Relaxed structures from a DFT study of the aqueous cleavage of the Ga-P bond of Ga(OH)2(H2O)-PH2 (a cluster model of GaP) by HF; 3 further explicit waters

They can include metastable forms and fragments. Learned potentials proposed many of the starting structures.

An intermediate (1 F, 1 Ga, 13 H, 6 O and 1 P atoms, singlet), relaxed in B3LYP-D4 in a continuum of water:
22
pbc="F F F"
O -0.03 1.223 1.147
Ga 0.847 -0.354 0.666
O 2.397 -0.971 1.461
O 0.382 1.75 -2.489
P -0.834 -1.564 2.3
F -2.227 -1.11 -1.213
O -1.816 1.605 -0.885
O 2.013 0.677 -0.72
O 0.063 -1.425 -0.706
H 0.555 1.987 1.034
H 2.226 -1.547 2.22
H 1.452 1.108 -1.438
H 0.566 2.676 -2.706
H -0.861 -2.972 2.38
H -0.746 -1.247 3.67
H -0.469 1.761 -1.973
H -1.238 1.51 -0.084
H -2.204 -1.309 2.084
H -2.122 0.69 -1.052
H 2.679 0.133 -1.172
H 0.555 -1.357 -1.54
H -1.186 -1.264 -0.983
